Simulation summary

1. gaseous Hf(CH3CH(CH3)O)3(OSiH3): ωB97X-D3(BJ) electric dipole magnitude 3.07 D
2. gaseous YCl2(NHtBu): PBE0-D3(BJ) dipole moment of the molecule, μ 3.35 D, HOMO level -7.04 eV, calculated HOMO/LUMO gap, ΔEH-L 4.91 eV, zero-point energy (ZPE) 365.1 kJ/mol, standard molar entropy at 298 K 461 J/(mol K), strongest infrared absorption peak, harmonic wavenumber 1252 cm-1
3. gaseous Ni(NMe2), name: (dimethylamido)nickel: ωB97M-V without VV10//ωB97X-D3(BJ) permanent dipole moment (PDM) 2.26 D
4. gaseous Ti(NMe2)3(StBu): PBE0-D3(BJ) dipole moment of the molecule, μ 2.36 D, HOMO level -5.93 eV, calculated HOMO/LUMO gap, ΔEH-L 5.03 eV, zero-point energy (ZPE) 969.2 kJ/mol, standard molar entropy at 298 K 655 J/(mol K), strongest infrared absorption peak, harmonic wavenumber 2976 cm-1
5. gaseous BiMe2(nPr): PBE0-D3(BJ) dipole moment of the molecule, μ 0.19 D, HOMO level -6.45 eV, calculated HOMO/LUMO gap, ΔEH-L 6.25 eV, zero-point energy (ZPE) 432.6 kJ/mol, standard molar entropy at 298 K 439 J/(mol K), strongest infrared absorption peak, harmonic wavenumber 3116 cm-1
6. gaseous MoOCl(NH2), name: amidochlorooxomolybdenum: ωB97M-V without VV10//ωB97X-D3(BJ) (remark: a ground state's spin is unsure) permanent dipole moment (PDM) 3.35 D
7. pair of neutral Co and Re atoms in vacuum, positive sign corresponds to δ+ on Re, lowest electronic state obtained: scalar-relativistic r2SCAN dipole moment μ at an interatomic distance of 1.3 Å 0.12 D, dipole moment μ at an interatomic distance of 1.4 Å 0.26 D, dipole moment μ at an interatomic distance of 1.5 Å 1.03 D, dipole moment μ at an interatomic distance of 1.6 Å 0.84 D, dipole moment μ at an interatomic distance of 1.8 Å 0.39 D, dipole moment μ at an interatomic distance of 2 Å 0.05 D
8. gaseous Sn(OH)(Me-amd), name: (N,N'-dimethylacetamidinato)(hydroxo)tin: ωB97M-V without VV10//ωB97X-D3(BJ) permanent dipole moment (PDM) 4.73 D
9. gaseous W(NtBu)2(NEt2)2: PBE0-D3(BJ) dipole moment of the molecule, μ 0.69 D, HOMO level -5.59 eV, calculated HOMO/LUMO gap, ΔEH-L 5.32 eV, zero-point energy (ZPE) 1394.7 kJ/mol, standard molar entropy at 298 K 785 J/(mol K), strongest infrared absorption peak, harmonic wavenumber 1303 cm-1
10. gaseous VOCl3: PBE0-D3(BJ) dipole moment of the molecule, μ 0.58 D, HOMO level -9.70 eV, calculated HOMO/LUMO gap, ΔEH-L 5.36 eV, zero-point energy (ZPE) 21.3 kJ/mol, standard molar entropy at 298 K 342 J/(mol K), strongest infrared absorption peak, harmonic wavenumber 523 cm-1
11. pair of neutral Zr and Mo atoms in vacuum, positive sign corresponds to δ+ on Mo, lowest electronic state obtained: scalar-relativistic r2SCAN dipole moment μ at an interatomic distance of 1.3 Å -0.18 D, dipole moment μ at an interatomic distance of 1.4 Å -0.47 D, dipole moment μ at an interatomic distance of 1.5 Å -0.78 D, dipole moment μ at an interatomic distance of 1.6 Å -1.07 D, dipole moment μ at an interatomic distance of 1.8 Å -1.08 D, dipole moment μ at an interatomic distance of 2 Å -0.67 D
12. pair of neutral Ne and Xe atoms in vacuum, positive sign corresponds to δ+ on Xe, lowest electronic state obtained: scalar-relativistic r2SCAN dipole moment μ at an interatomic distance of 1.8 Å -2.26 D, dipole moment μ at an interatomic distance of 2 Å -1.56 D, dipole moment μ at an interatomic distance of 2.2 Å -1.01 D, dipole moment μ at an interatomic distance of 2.4 Å -0.64 D, dipole moment μ at an interatomic distance of 2.6 Å -0.40 D, dipole moment μ at an interatomic distance of 2.8 Å -0.24 D
13. pair of neutral Rh and Au atoms in vacuum, positive sign corresponds to δ+ on Au, lowest electronic state obtained: scalar-relativistic r2SCAN dipole moment μ at an interatomic distance of 1.5 Å -0.27 D, dipole moment μ at an interatomic distance of 1.6 Å -0.38 D, dipole moment μ at an interatomic distance of 1.8 Å -1.01 D, dipole moment μ at an interatomic distance of 2 Å -1.45 D, dipole moment μ at an interatomic distance of 2.2 Å -2.04 D, dipole moment μ at an interatomic distance of 2.4 Å -2.40 D
14. gaseous WH4, name: tungsten tetrahydride: ωB97M-V without VV10//ωB97X-D3(BJ) permanent dipole moment (PDM) 0.00 D
15. gaseous TaCl, name: tantalum monochloride: ωB97M-V without VV10//ωB97X-D3(BJ) (remark: a ground state's spin is unsure) permanent dipole moment (PDM) 1.75 D
16. pair of neutral Ca and In atoms in vacuum, positive sign corresponds to δ+ on In, lowest electronic state obtained: scalar-relativistic r2SCAN dipole moment μ at an interatomic distance of 0.25 Å 1.69 D, dipole moment μ at an interatomic distance of 0.3 Å 2.20 D, dipole moment μ at an interatomic distance of 0.35 Å 2.48 D, dipole moment μ at an interatomic distance of 0.4 Å 3.01 D, dipole moment μ at an interatomic distance of 0.45 Å -3.34 D, dipole moment μ at an interatomic distance of 0.5 Å -3.49 D
17. gaseous Ni(EtCp)(OH), name: (ethylcyclopentadienyl)(hydroxo)nickel: ωB97M-V without VV10//ωB97X-D3(BJ) permanent dipole moment (PDM) 2.10 D
18. gaseous ZnMe(CH2SiMe3): PBE0-D3(BJ) dipole moment of the molecule, μ 0.34 D, HOMO level -6.99 eV, calculated HOMO/LUMO gap, ΔEH-L 6.59 eV, zero-point energy (ZPE) 452.0 kJ/mol, standard molar entropy at 298 K 472 J/(mol K), strongest infrared absorption peak, harmonic wavenumber 870 cm-1
19. gaseous TiMeCl, name: chloro(methyl)titanium: ωB97M-V without VV10//ωB97X-D3(BJ) permanent dipole moment (PDM) 3.24 D
20. pair of neutral Zr and Lu atoms in vacuum, positive sign corresponds to δ+ on Lu, lowest electronic state obtained: scalar-relativistic r2SCAN dipole moment μ at an interatomic distance of 0.35 Å -2.27 D, dipole moment μ at an interatomic distance of 0.4 Å 0.13 D, dipole moment μ at an interatomic distance of 0.45 Å 3.08 D, dipole moment μ at an interatomic distance of 0.5 Å 0.75 D, dipole moment μ at an interatomic distance of 0.6 Å -0.89 D, dipole moment μ at an interatomic distance of 0.7 Å -1.23 D
21. gaseous HfBr2, name: hafnium dibromide: ωB97M-V without VV10//ωB97X-D3(BJ) (remark: spin-contaminated) permanent dipole moment (PDM) 0.01 D
22. gaseous SnF3(NH2), name: amidotrifluorotin: ωB97M-V without VV10//ωB97X-D3(BJ) permanent dipole moment (PDM) 3.65 D
23. gaseous LaPh3: PBE0-D3(BJ) dipole moment of the molecule, μ 2.36 D, HOMO level -6.29 eV, calculated HOMO/LUMO gap, ΔEH-L 4.77 eV, zero-point energy (ZPE) 700.2 kJ/mol, standard molar entropy at 298 K 599 J/(mol K), strongest infrared absorption peak, harmonic wavenumber 229 cm-1
24. gaseous Ta(NEt2)5: PBE0-D3(BJ) dipole moment of the molecule, μ 0.42 D, HOMO level -5.27 eV, calculated HOMO/LUMO gap, ΔEH-L 5.03 eV, zero-point energy (ZPE) 1830.6 kJ/mol, standard molar entropy at 298 K 889 J/(mol K), strongest infrared absorption peak, harmonic wavenumber 1043 cm-1
25. pair of neutral S and Cd atoms in vacuum, positive sign corresponds to δ+ on Cd, lowest electronic state obtained: scalar-relativistic r2SCAN dipole moment μ at an interatomic distance of 2 Å 5.28 D, dipole moment μ at an interatomic distance of 2.2 Å 5.83 D
26. gaseous La(NCO)3: PBE0-D3(BJ) dipole moment of the molecule, μ 4.69 D, HOMO level -8.40 eV, calculated HOMO/LUMO gap, ΔEH-L 5.95 eV, zero-point energy (ZPE) 100.0 kJ/mol, standard molar entropy at 298 K 467 J/(mol K), strongest infrared absorption peak, harmonic wavenumber 2298 cm-1
27. gaseous Rh(MeCp)(cod), cod: 1,5-cyclooctadiene: PBE0-D3(BJ) dipole moment of the molecule, μ 0.42 D, HOMO level -5.41 eV, calculated HOMO/LUMO gap, ΔEH-L 5.20 eV, zero-point energy (ZPE) 774.8 kJ/mol, standard molar entropy at 298 K 484 J/(mol K), strongest infrared absorption peak, harmonic wavenumber 3003 cm-1
28. gaseous Zr(NMe2)3(OPh): PBE0-D3(BJ) dipole moment of the molecule, μ 1.96 D, HOMO level -6.01 eV, calculated HOMO/LUMO gap, ΔEH-L 5.67 eV, zero-point energy (ZPE) 887.5 kJ/mol, standard molar entropy at 298 K 670 J/(mol K), strongest infrared absorption peak, harmonic wavenumber 2969 cm-1
29. pair of neutral Ne and As atoms in vacuum, positive sign corresponds to δ+ on As, lowest electronic state obtained: scalar-relativistic r2SCAN dipole moment μ at an interatomic distance of 2.8 Å -0.31 D, dipole moment μ at an interatomic distance of 3 Å -0.19 D, dipole moment μ at an interatomic distance of 3.25 Å -0.10 D
30. pair of neutral Ga and Se atoms in vacuum, positive sign corresponds to δ+ on Se, lowest electronic state obtained: scalar-relativistic r2SCAN dipole moment μ at an interatomic distance of 0.25 Å 3.72 D, dipole moment μ at an interatomic distance of 0.3 Å 2.19 D, dipole moment μ at an interatomic distance of 0.35 Å 1.98 D, dipole moment μ at an interatomic distance of 0.4 Å 1.66 D, dipole moment μ at an interatomic distance of 0.45 Å 2.26 D, dipole moment μ at an interatomic distance of 0.5 Å 1.20 D
31. gaseous Co(iPr-fmd)2, iPr-fmd: N,N'-diisopropylformamidinato: PBE0-D3(BJ) dipole moment of the molecule, μ 0.01 D, HOMO level -5.58 eV, calculated HOMO/LUMO gap, ΔEH-L 5.00 eV, zero-point energy (ZPE) 1132.5 kJ/mol, standard molar entropy at 298 K 709 J/(mol K), strongest infrared absorption peak, harmonic wavenumber 1630 cm-1
32. an isolated pair of neutral Si and Ag atoms, lowest electronic state found, positive if the Ag end is positive: scalar-relativistic r2SCAN dipole moment μ at an interatomic distance of 1.8 Å 1.06 D, dipole moment μ at an interatomic distance of 2 Å 1.32 D, dipole moment μ at an interatomic distance of 2.2 Å 1.38 D